According to r2SCAN, an O atom (bonded to 2 In and 1 Ga; 3.46 Å from the defect) at interstitial H (charge -1; as a hydroxyl; nearest metals Zn at 2.4 Å, Zn at 2.6 Å, Ga at 2.7 Å, In at 2.8 Å and In at 2.8 Å) in non-crystalline In–Ga–Zn oxide with [In]:[Ga]:[Zn] = 4:2:3 (remark: such values missed their lab check; a learned potential made the glass; metals trap two of the electrons, and in HSE06 such forms are almost never as stable as charge +1) has a ¹⁷O C_Q of 2.27 MHz and an asymmetry η_Q of the quadrupole coupling tensor of 0.29.

According to r2SCAN, an O atom (bonded to 1 In, 1 Ga and 1 Zn; 3.18 Å from the defect) at interstitial H (charge +1; as a hydroxyl; nearest metals Ga at 2.4 Å, In at 2.7 Å, Ga at 3.3 Å, Zn at 3.5 Å and Ga at 3.7 Å) in amorphous InGaZnO4 of low density (4.75 g/cm³) (remark: such values missed their lab check; a learned potential made the glass; the sign means little, as η is near 1) has a ¹⁷O C_Q of -5.35 MHz and an asymmetry η_Q of the quadrupole coupling tensor of 0.93.

At the HSE06 on r2SCAN geometries level, an O atom (bonded to 3 In; 3.24 Å from the defect) at interstitial H (charge -1; as H on metal; nearest metals In at 1.7 Å, Zn at 2.8 Å, In at 3.1 Å, Ga at 3.2 Å and Ga at 3.2 Å) in non-crystalline In–Ga–Zn oxide with [In]:[Ga]:[Zn] = 3:2:1 (remark: such values missed their lab check; a learned potential made the glass; usually not the lowest form at this charge) shows a ¹⁷O C_Q of 5.13 MHz.

According to HSE06 on r2SCAN geometries, an O atom (bonded to 2 In and 1 Ga; 2.90 Å from the defect) at interstitial H (charge -1; as a hydroxyl; nearest metals In at 2.6 Å, Ga at 2.7 Å, In at 2.8 Å, In at 2.9 Å and In at 2.9 Å) in non-crystalline In–Ga–Zn oxide with [In]:[Ga]:[Zn] = 2:2:1 (remark: such values missed their lab check; a learned potential made the glass; the structure isn't a minimum in HSE06; metals trap two of the electrons, and in HSE06 such forms are almost never as stable as charge +1; includes a lasting rearrangement of the glass) has a ¹⁷O C_Q of 5.06 MHz.

According to LAK on r2SCAN geometries, an O atom (bonded to 2 In, 1 Ga and 1 Zn; 3.58 Å from the defect) at interstitial H (charge +1; as a hydroxyl; nearest metals Ga at 2.3 Å, Zn at 2.5 Å, In at 2.6 Å, In at 2.9 Å and Ga at 2.9 Å) in non-crystalline In–Ga–Zn oxide with [In]:[Ga]:[Zn] = 1:3:6 (remark: such values missed their lab check; a learned potential made the glass) has a ¹⁷O C_Q of -3.21 MHz.

According to HSE06 on r2SCAN geometries, an O atom (bonded to 1 In and 3 Zn; 2.85 Å from the defect) at interstitial H (charge +1; as a hydroxyl; nearest metals Zn at 2.3 Å, In at 2.7 Å, Zn at 2.7 Å, Zn at 2.8 Å and In at 2.8 Å) in amorphous In-Zn oxide (In:Zn = 1:3) (remark: such values missed their lab check; a learned potential made the glass) has a ¹⁷O C_Q of -3.64 MHz.

According to LAK on r2SCAN geometries, an O atom (bonded to 3 In; 3.80 Å from the defect) at an O vacancy (charge 0; the missing O was bonded to 4 In; nearest metals In at 1.9 Å, In at 2.1 Å, In at 2.3 Å, In at 2.3 Å and In at 3.4 Å) in amorphous In-Ga-Zn oxide (In:Ga:Zn = 10:1:1) (remark: such values missed their lab check; a learned potential made the glass) has a ¹⁷O C_Q of 3.61 MHz.

At the r2SCAN level, an O atom (bonded to 2 In, 1 Ga and 1 Zn at 1.94 to 2.23 Å) in non-crystalline In–Ga–Zn oxide with [In]:[Ga]:[Zn] = 2:1:1 (defect-free, quenched sample 4) (remark: such values missed their lab check; a learned potential made the glass) shows a ¹⁷O C_Q of 1.96 MHz and an asymmetry η_Q of the quadrupole coupling tensor of 0.50.

According to HSE06 on r2SCAN geometries, an O atom (bonded to 3 In and 1 Ga; 3.83 Å from the defect) at interstitial H (charge +1; as a hydroxyl; nearest metals In at 2.8 Å, Ga at 2.9 Å, In at 2.9 Å, In at 3.1 Å and In at 3.1 Å) in amorphous In-Ga oxide (In:Ga = 3:1) (remark: such values missed their lab check; a learned potential made the glass; includes a lasting rearrangement of the glass) has a ¹⁷O C_Q of -2.36 MHz.

According to r2SCAN, an O atom (bonded to 3 Ga at 1.86 to 1.95 Å) in amorphous In-Ga oxide (In:Ga = 1:5) (defect-free, quenched sample 1) (remark: such values missed their lab check; a learned potential made the glass) has a ¹⁷O C_Q of 6.15 MHz and an asymmetry η_Q of the quadrupole coupling tensor of 0.40.

At the HSE06 on r2SCAN geometries level, an O atom (of a hydroxyl; neighbours Zn at 2.01 Å (which has 4 O), In at 2.17 Å (5 O), In at 2.30 Å (6 O); H at 1.002 Å; 1.0 Å from the defect) at interstitial H (charge +1; as a hydroxyl; nearest metals Zn at 2.2 Å, Ga at 2.5 Å, In at 2.7 Å, In at 2.7 Å and In at 2.7 Å) in amorphous In-Ga-Zn oxide (In:Ga:Zn = 5:1:3) (remark: such values missed their lab check; a learned potential made the glass; the structure isn't a minimum in HSE06) shows a ¹⁷O C_Q of -3.91 MHz and an asymmetry η_Q of the quadrupole coupling tensor of 0.76.

According to r2SCAN, an O atom (bonded to 2 In and 2 Zn; to 2 In and 1 Zn without the defect; 3.44 Å from the defect) at interstitial H (charge -1; as a hydroxyl; nearest metals In at 2.4 Å, In at 2.5 Å, Ga at 2.6 Å, Zn at 2.7 Å and Zn at 2.8 Å) in non-crystalline In–Ga–Zn oxide with [In]:[Ga]:[Zn] = 3:1:2 (remark: such values missed their lab check; a learned potential made the glass; metals trap two of the electrons, and in HSE06 such forms are almost never as stable as charge +1) has a ¹⁷O C_Q of 2.70 MHz and an asymmetry η_Q of the quadrupole coupling tensor of 0.67.

According to r2SCAN with semicore states, an O atom (bonded to 3 In and 1 Zn at 1.99 to 2.52 Å) in a-In-Zn-O (cation ratio In:Zn = 1:1) (defect-free, quenched sample 2) (remark: such values missed their lab check; a learned potential made the glass) has a ¹⁷O C_Q of -2.78 MHz.

At the r2SCAN level, an O atom (bonded to 2 In, 1 Ga and 1 Zn; 3.07 Å from the defect) at an O vacancy (charge +2; the missing O was bonded to 3 In; nearest metals In at 2.2 Å, In at 2.2 Å, In at 2.7 Å, In at 3.4 Å and In at 3.6 Å) in non-crystalline In–Ga–Zn oxide with [In]:[Ga]:[Zn] = 3:1:1 (remark: such values missed their lab check; a learned potential made the glass; includes a lasting rearrangement of the glass) shows a ¹⁷O C_Q of -3.12 MHz and an asymmetry η_Q of the quadrupole coupling tensor of 0.89.

According to HSE06 on r2SCAN geometries, an O atom (bonded to 3 Ga; 3.97 Å from the defect) at interstitial H (charge -1; as H on metal; nearest metals Ga at 1.6 Å, Ga at 2.1 Å, Ga at 2.8 Å, Ga at 2.8 Å and Ga at 3.5 Å) in amorphous Ga2O3 (remark: such values missed their lab check; a learned potential made the glass; usually not the lowest form at this charge) has a ¹⁷O C_Q of 6.78 MHz.

According to r2SCAN, an O atom (bonded to 2 In and 2 Zn; to 2 In and 1 Zn without the defect; 1.76 Å from the defect) at interstitial H (charge -1; as a hydroxyl; nearest metals Zn at 2.4 Å, In at 2.4 Å, In at 2.8 Å, Zn at 3.0 Å and In at 3.0 Å) in a-In-Zn-O (cation ratio In:Zn = 1:2) (remark: such values missed their lab check; a learned potential made the glass; it may ionize in a larger cell; metals trap two of the electrons, and in HSE06 such forms are almost never as stable as charge +1; the sign means little, as η is near 1) has a ¹⁷O C_Q of 3.64 MHz and an asymmetry η_Q of the quadrupole coupling tensor of 0.90.